Relaxed structures from a DFT study of the C vacancy at the C core of the 90° Shockley partial in SiC (F-43m)

They can include metastable forms and reference structures, such as a clean host or a free molecule. Learned potentials proposed many of the starting structures, and made any amorphous part.

The defect in the dipole's cell (C287Si288, charge +2), relaxed in r2SCAN:
575
Lattice="15.0888 -15.1411 0.0158 16.9147 15.1411 -0.0209 0 0 12.3218" pbc="T T T"
C 15.704 -12.926 0.025
Si 17.456 -12.288 0.02
C 12.054 -10.406 0.022
C 17.39 -10.402 0.011
Si 13.841 -9.771 0.018
C 8.445 -7.876 0.023
C 13.824 -7.878 0.01
Si 15.609 -7.253 0.006
Si 10.245 -7.23 0.01
Si 6.6 -4.692 0.017
C 27.793 -2.869 0.04
C 6.522 -2.804 0.012
Si 2.867 -2.196 0.021
C 2.604 -0.309 0.043
C 14.309 -0.31 -0.002
C 29.263 -0.323 0.024
Si 0.801 0.324 0.023
Si 6.048 0.357 0.023
C 27.255 2.191 0.031
Si 29.05 2.843 0.015
Si 12.828 2.898 -0.006
C 18.158 4.734 -0.005
C 23.566 4.664 0.026
C 12.868 4.767 -0.001
Si 25.36 5.346 0.017
Si 14.63 5.381 -0.003
Si 19.953 5.355 0.001
C 14.632 7.262 0.003
C 19.968 7.252 0.003
Si 11.1 7.838 0.01
Si 16.398 7.891 0
Si 21.756 7.888 0.01
C 11.067 9.717 0.033
C 16.354 9.78 0.003
C 21.729 9.788 0.002
Si 12.811 10.376 0.016
Si 18.123 10.411 0
C 18.018 12.3 -0.001
Si 14.44 12.928 0.011
Si 24.406 -2.682 0.069
Si 27.431 0.303 0.052
Si 10.92 0.5 0.135
Si 23.553 2.742 0.067
Si 8.817 0.502 1.166
C 22.411 -0.434 1.428
C 20.028 -10.373 1.53
C 16.491 -7.884 1.546
C 21.771 -7.892 1.53
Si 18.259 -7.257 1.541
Si 23.54 -7.317 1.542
C 23.527 -5.457 1.543
C 18.293 -5.371 1.537
C 12.971 -5.345 1.548
Si 20.062 -4.766 1.538
Si 9.369 -4.655 1.512
Si 14.776 -4.724 1.544
C 20.171 -2.875 1.523
C 14.89 -2.832 1.542
C 9.412 -2.73 1.45
Si 21.949 -2.3 1.544
Si 16.707 -2.201 1.53
Si 11.343 -2.148 1.525
C 16.967 -0.315 1.516
Si 18.797 0.312 1.483
Si 30.158 0.325 1.545
C 3.257 2.226 1.542
C 13.654 2.224 1.534
C 18.98 2.199 1.515
C 8.451 2.316 1.465
Si 20.81 2.801 1.519
Si 4.982 2.897 1.52
Si 10.202 2.942 1.521
Si 15.43 2.854 1.532
C 15.497 4.742 1.535
C 20.857 4.703 1.534
C 10.221 4.794 1.532
Si 6.694 5.388 1.504
Si 11.989 5.379 1.537
Si 17.276 5.371 1.535
C 11.985 7.249 1.548
C 22.672 7.247 1.549
C 17.289 7.263 1.539
Si 13.744 7.879 1.542
Si 19.07 7.893 1.54
C 13.7 9.764 1.547
C 19.036 9.788 1.541
Si 15.455 10.403 1.542
Si 20.818 10.432 1.541
C 15.35 12.291 1.538
Si 17.097 12.935 1.536
C 16.868 14.826 1.534
C 13.049 -12.924 1.569
Si 14.817 -12.289 1.565
C 14.739 -10.401 1.557
Si 11.145 -9.782 1.565
Si 16.507 -9.771 1.552
C 11.136 -7.873 1.554
Si 7.547 -7.224 1.565
Si 12.936 -7.243 1.552
C 7.55 -5.294 1.552
Si 25.271 -4.859 1.601
C 3.818 -2.814 1.564
Si 26.908 -2.238 1.586
Si 5.606 -2.145 1.574
C 26.493 -0.385 1.574
C 5.33 -0.259 1.619
C 11.765 -0.297 1.586
Si 3.475 0.341 1.573
Si 13.509 0.331 1.553
C 24.461 2.08 1.628
Si 26.307 2.775 1.581
C 26.258 4.691 1.554
Si 22.663 5.325 1.564
C 25.202 -2.923 1.659
Si 24.281 0.199 1.978
C 9.096 -0.276 2.894
Si 8.603 -2.102 3.023
C 19.629 -0.338 3.017
Si 21.455 0.261 2.967
Si 7.579 2.94 3.014
C 7.58 4.797 3.039
C 15.712 -12.924 3.104
Si 17.465 -12.287 3.101
C 12.06 -10.404 3.103
C 17.394 -10.403 3.091
Si 13.844 -9.77 3.097
Si 19.149 -9.766 3.081
C 8.445 -7.876 3.103
C 13.828 -7.878 3.09
C 19.131 -7.892 3.079
Si 15.612 -7.251 3.086
Si 20.891 -7.286 3.075
Si 10.241 -7.219 3.091
C 15.651 -5.361 3.081
C 20.902 -5.424 3.075
C 10.259 -5.296 3.074
Si 22.662 -4.864 3.089
Si 12.085 -4.697 3.087
Si 17.434 -4.734 3.076
Si 6.651 -4.633 3.098
C 22.681 -3.034 3.084
C 27.818 -2.878 3.1
C 12.171 -2.8 3.094
C 17.552 -2.844 3.068
C 6.643 -2.668 3.097
Si 2.86 -2.198 3.098
Si 14.031 -2.186 3.084
Si 19.343 -2.225 3.058
C 2.615 -0.307 3.097
C 14.312 -0.303 3.103
C 29.302 -0.321 3.065
Si 0.816 0.325 3.087
Si 10.87 0.347 3.088
Si 16.121 0.328 3.072
Si 27.466 0.305 3.067
C 21.698 2.145 3.069
C 11.019 2.238 3.055
C 16.296 2.216 3.067
C 27.266 2.195 3.102
C 5.822 2.348 3.072
Si 18.095 2.844 3.059
Si 29.051 2.845 3.089
Si 12.793 2.856 3.069
C 12.848 4.739 3.075
C 18.164 4.737 3.07
C 23.565 4.667 3.118
Si 25.363 5.344 3.097
Si 9.343 5.391 3.068
Si 14.619 5.367 3.075
Si 19.96 5.359 3.074
C 9.336 7.25 3.073
C 14.625 7.252 3.079
C 19.978 7.263 3.078
Si 11.1 7.849 3.087
Si 16.394 7.887 3.079
Si 21.772 7.906 3.085
C 11.077 9.725 3.108
C 16.351 9.776 3.08
C 21.761 9.828 3.079
Si 12.82 10.379 3.089
Si 18.119 10.409 3.079
C 18.014 12.299 3.075
Si 14.454 12.929 3.074
Si 6.011 0.496 3.221
Si 23.56 2.742 3.169
Si 24.343 -2.351 3.283
C 23.896 -0.526 3.789
Si 8.107 0.506 4.252
C 22.35 -0.505 4.389
C 8.44 2.317 4.549
C 13.045 -12.929 4.65
Si 14.816 -12.293 4.646
C 14.738 -10.404 4.638
C 20.029 -10.367 4.631
Si 11.158 -9.765 4.641
Si 16.507 -9.772 4.632
C 11.144 -7.863 4.63
C 16.49 -7.885 4.626
C 21.777 -7.886 4.614
Si 18.259 -7.258 4.62
Si 23.544 -7.295 4.631
Si 7.545 -7.224 4.641
Si 12.94 -7.24 4.629
C 18.289 -5.376 4.617
C 23.545 -5.436 4.634
C 7.549 -5.297 4.638
C 12.976 -5.346 4.622
Si 20.058 -4.772 4.614
Si 9.366 -4.657 4.627
Si 14.778 -4.725 4.62
C 20.142 -2.894 4.607
C 3.8 -2.832 4.632
C 14.895 -2.836 4.616
C 9.404 -2.731 4.621
Si 21.906 -2.332 4.6
Si 11.3 -2.15 4.649
Si 16.707 -2.202 4.607
Si 5.571 -2.145 4.635
C 26.767 -0.368 4.614
C 16.971 -0.316 4.599
Si 13.446 0.343 4.639
Si 18.78 0.316 4.569
Si 30.173 0.32 4.613
C 3.251 2.227 4.631
C 13.643 2.225 4.612
C 18.967 2.203 4.597
Si 20.788 2.816 4.597
Si 4.978 2.904 4.624
Si 10.196 2.897 4.594
Si 15.428 2.85 4.606
C 15.495 4.74 4.613
C 20.849 4.715 4.614
C 26.285 4.725 4.636
C 10.217 4.765 4.602
Si 22.654 5.34 4.639
Si 6.698 5.391 4.59
Si 11.983 5.371 4.615
Si 17.276 5.368 4.611
C 11.982 7.245 4.624
C 17.287 7.259 4.617
C 22.668 7.256 4.628
Si 13.744 7.874 4.62
Si 19.068 7.888 4.619
C 13.704 9.754 4.623
C 19.031 9.781 4.618
Si 15.456 10.401 4.62
Si 20.811 10.423 4.618
C 15.355 12.292 4.616
Si 17.104 12.934 4.616
C 16.892 14.827 4.61
Si 25.297 -4.83 4.678
C 25.286 -2.977 4.727
Si 26.967 -2.26 4.651
C 5.157 -0.284 4.689
C 11.586 -0.267 4.69
Si 3.413 0.333 4.658
C 24.576 2.14 4.74
Si 26.355 2.83 4.659
Si 25.033 0.269 4.993
C 7.823 -0.285 5.965
Si 21.51 0.266 6.019
C 17.541 -2.844 6.149
Si 19.333 -2.223 6.135
Si 8.319 -2.137 6.096
C 19.647 -0.34 6.082
Si 16.109 0.325 6.134
Si 27.585 0.275 6.137
C 16.288 2.214 6.146
C 21.698 2.158 6.12
C 5.873 2.253 6.149
C 11.076 2.345 6.148
Si 18.087 2.844 6.138
Si 7.588 2.927 6.101
C 7.579 4.784 6.124
Si 9.344 5.377 6.141
C 9.34 7.234 6.148
C 15.709 -12.925 6.189
Si 17.46 -12.286 6.183
C 12.057 -10.406 6.184
C 17.395 -10.399 6.173
Si 13.842 -9.771 6.179
Si 19.148 -9.748 6.163
C 8.444 -7.873 6.184
C 13.825 -7.878 6.171
C 19.136 -7.873 6.16
Si 15.609 -7.252 6.167
Si 20.903 -7.264 6.155
Si 10.244 -7.23 6.17
C 15.646 -5.361 6.162
C 20.926 -5.387 6.156
C 10.274 -5.322 6.154
Si 22.695 -4.799 6.169
Si 6.599 -4.691 6.177
Si 12.093 -4.709 6.162
Si 17.43 -4.735 6.156
C 22.756 -2.907 6.167
C 27.841 -2.911 6.184
C 6.521 -2.803 6.173
C 12.2 -2.819 6.158
Si 2.868 -2.196 6.183
Si 14.039 -2.194 6.155
C 2.609 -0.31 6.209
C 14.309 -0.311 6.153
C 29.366 -0.333 6.166
Si 0.81 0.323 6.189
Si 6.047 0.358 6.184
C 27.273 2.167 6.194
Si 23.543 2.772 6.205
Si 29.053 2.843 6.177
Si 12.828 2.899 6.152
C 18.158 4.734 6.152
C 23.553 4.688 6.185
C 12.868 4.768 6.156
Si 25.355 5.347 6.171
Si 14.63 5.381 6.156
Si 19.952 5.356 6.155
C 14.631 7.262 6.161
C 19.967 7.252 6.16
Si 11.102 7.844 6.17
Si 16.398 7.891 6.159
Si 21.755 7.89 6.166
C 11.08 9.711 6.195
C 16.354 9.779 6.162
C 21.728 9.79 6.161
Si 12.825 10.357 6.168
Si 18.122 10.41 6.161
C 18.019 12.3 6.16
Si 14.47 12.913 6.164
Si 24.522 -2.329 6.314
Si 10.921 0.499 6.295
C 25.071 -0.508 6.776
Si 8.818 0.501 7.326
C 26.584 -0.491 7.525
C 9.412 -2.73 7.611
C 22.16 -0.386 7.622
Si 18.761 0.313 7.64
C 8.452 2.314 7.625
C 13.051 -12.931 7.733
Si 14.818 -12.292 7.728
C 14.738 -10.404 7.718
C 20.029 -10.373 7.692
Si 11.136 -9.792 7.722
Si 16.507 -9.772 7.712
C 11.131 -7.88 7.714
C 16.49 -7.885 7.706
C 21.774 -7.891 7.691
Si 18.258 -7.256 7.7
Si 23.543 -7.311 7.698
Si 7.545 -7.221 7.724
Si 12.932 -7.248 7.712
C 23.539 -5.459 7.703
C 18.288 -5.372 7.696
C 7.549 -5.293 7.713
C 12.967 -5.348 7.708
Si 20.057 -4.763 7.692
Si 9.369 -4.655 7.672
Si 14.771 -4.727 7.703
C 20.142 -2.875 7.683
C 3.816 -2.814 7.727
C 14.881 -2.834 7.701
Si 21.907 -2.285 7.683
Si 26.962 -2.33 7.727
Si 16.694 -2.203 7.687
Si 5.605 -2.145 7.736
Si 11.343 -2.148 7.685
C 11.768 -0.297 7.746
C 16.946 -0.317 7.674
Si 3.474 0.341 7.74
Si 13.513 0.33 7.712
Si 30.17 0.319 7.708
C 3.258 2.226 7.705
C 13.655 2.223 7.694
C 18.967 2.199 7.675
Si 26.275 2.748 7.721
Si 20.79 2.811 7.674
Si 4.982 2.897 7.682
Si 10.203 2.94 7.68
Si 15.432 2.852 7.692
C 15.498 4.741 7.696
C 20.849 4.711 7.695
C 26.244 4.675 7.709
C 10.222 4.79 7.691
Si 22.65 5.343 7.717
Si 6.695 5.39 7.664
Si 11.99 5.375 7.696
Si 17.277 5.37 7.695
C 11.988 7.241 7.706
C 17.288 7.262 7.701
C 22.667 7.257 7.71
Si 13.746 7.874 7.705
Si 19.07 7.892 7.702
C 13.706 9.756 7.713
C 19.034 9.787 7.704
Si 15.458 10.398 7.706
Si 20.817 10.431 7.702
C 15.357 12.285 7.707
Si 17.102 12.932 7.704
C 16.875 14.823 7.708
Si 25.285 -4.856 7.764
C 5.329 -0.259 7.782
C 24.377 2.112 7.804
C 25.261 -3.009 7.854
Si 23.891 0.251 7.942
C 9.098 -0.277 9.055
Si 21.323 0.269 9.149
Si 19.147 -9.77 9.242
C 19.126 -7.896 9.239
Si 15.606 -7.256 9.245
Si 20.887 -7.292 9.231
Si 10.239 -7.221 9.25
C 15.643 -5.366 9.241
C 20.893 -5.431 9.232
C 10.258 -5.298 9.235
Si 22.653 -4.876 9.226
Si 12.083 -4.699 9.248
Si 17.423 -4.739 9.234
C 22.658 -3.046 9.217
C 17.53 -2.849 9.228
Si 14.029 -2.188 9.246
Si 19.309 -2.228 9.215
Si 8.603 -2.102 9.184
C 19.547 -0.339 9.199
C 29.249 -0.334 9.217
Si 10.872 0.346 9.249
Si 16.119 0.325 9.24
Si 27.403 0.279 9.156
C 11.02 2.236 9.216
C 16.295 2.213 9.232
C 21.657 2.154 9.241
C 27.241 2.17 9.247
C 5.822 2.346 9.233
Si 18.093 2.841 9.226
Si 29.042 2.832 9.241
Si 7.579 2.937 9.174
Si 12.794 2.854 9.23
C 12.848 4.737 9.237
C 18.164 4.735 9.234
C 7.579 4.792 9.198
Si 25.354 5.345 9.249
Si 9.342 5.383 9.226
Si 14.619 5.365 9.238
Si 19.958 5.359 9.239
C 9.337 7.239 9.23
C 14.624 7.252 9.245
C 19.977 7.263 9.242
Si 11.106 7.827 9.249
Si 16.393 7.885 9.243
Si 21.771 7.908 9.249
C 16.349 9.775 9.248
C 21.76 9.829 9.243
Si 18.118 10.408 9.244
C 18.012 12.298 9.244
Si 14.454 12.917 9.242
C 15.71 -12.926 9.268
Si 17.463 -12.29 9.264
C 12.05 -10.416 9.261
C 17.392 -10.406 9.252
Si 13.838 -9.777 9.256
C 8.442 -7.877 9.262
C 13.822 -7.884 9.25
Si 6.651 -4.633 9.26
C 27.825 -2.893 9.285
C 12.17 -2.802 9.255
C 6.643 -2.669 9.259
Si 2.859 -2.199 9.263
C 2.609 -0.308 9.266
C 14.311 -0.305 9.267
Si 0.807 0.324 9.26
Si 23.498 2.794 9.299
C 23.545 4.693 9.281
C 11.088 9.688 9.269
Si 12.822 10.358 9.259
Si 24.328 -2.385 9.363
Si 6.012 0.495 9.382
C 23.786 -0.574 9.829
Si 8.108 0.505 10.413
C 22.297 -0.527 10.519
Si 21.866 -2.359 10.717
Si 24.98 0.391 10.684
C 8.44 2.315 10.71
Si 6.695 5.382 10.749
C 13.029 -12.933 10.808
Si 14.808 -12.298 10.805
C 14.731 -10.409 10.798
C 20.026 -10.372 10.791
Si 11.158 -9.765 10.801
Si 16.502 -9.777 10.792
C 11.141 -7.865 10.79
C 16.484 -7.89 10.786
C 21.771 -7.896 10.773
Si 18.251 -7.265 10.778
Si 23.539 -7.319 10.781
Si 7.545 -7.225 10.803
Si 12.939 -7.241 10.789
C 23.532 -5.458 10.781
C 18.277 -5.383 10.775
C 7.549 -5.298 10.799
C 12.974 -5.348 10.783
Si 25.293 -4.891 10.811
Si 20.04 -4.785 10.764
Si 9.366 -4.658 10.787
Si 14.776 -4.727 10.782
C 25.257 -2.999 10.848
C 20.115 -2.906 10.757
C 3.8 -2.833 10.795
C 14.892 -2.838 10.781
C 9.405 -2.732 10.783
Si 26.937 -2.273 10.812
Si 11.3 -2.151 10.811
Si 16.703 -2.204 10.775
Si 5.571 -2.146 10.796
C 26.648 -0.369 10.789
C 16.963 -0.318 10.778
Si 3.413 0.332 10.82
Si 13.446 0.342 10.804
Si 18.767 0.313 10.761
Si 30.11 0.318 10.786
C 3.251 2.225 10.792
C 13.643 2.224 10.776
C 18.963 2.202 10.771
Si 15.428 2.849 10.771
Si 20.781 2.816 10.775
Si 26.369 2.849 10.813
Si 4.977 2.901 10.785
Si 10.197 2.895 10.755
C 15.495 4.738 10.776
C 20.847 4.714 10.785
C 26.28 4.728 10.791
C 10.216 4.763 10.763
Si 22.649 5.343 10.811
Si 11.984 5.365 10.78
Si 17.276 5.367 10.775
C 11.983 7.236 10.791
C 17.287 7.258 10.781
C 22.667 7.256 10.795
Si 13.742 7.872 10.789
Si 19.068 7.887 10.782
C 13.699 9.758 10.8
C 19.032 9.78 10.781
Si 15.453 10.403 10.789
Si 20.812 10.422 10.782
C 15.344 12.297 10.79
Si 17.094 12.935 10.784
C 16.852 14.827 10.777
C 5.158 -0.285 10.85
C 11.586 -0.267 10.852
C 24.559 2.163 10.853
C 7.824 -0.286 12.125
Si 21.596 0.238 12.194
Si 19.143 -9.756 12.323
C 19.126 -7.883 12.32
Si 20.89 -7.288 12.313
C 15.647 -5.361 12.324
C 20.896 -5.414 12.311
C 10.274 -5.322 12.315
Si 22.655 -4.882 12.315
Si 12.094 -4.709 12.324
Si 17.431 -4.736 12.319
C 22.672 -2.984 12.296
C 12.201 -2.819 12.321
C 17.55 -2.845 12.315
Si 14.04 -2.193 12.32
Si 19.345 -2.226 12.303
Si 8.319 -2.137 12.257
C 19.695 -0.345 12.26
Si 16.109 0.326 12.307
C 21.721 2.138 12.287
C 16.288 2.214 12.312
C 5.873 2.252 12.309
C 11.075 2.346 12.31
Si 18.087 2.845 12.308
Si 7.588 2.925 12.262
C 7.578 4.783 12.285
Si 9.343 5.374 12.302
C 9.336 7.234 12.309
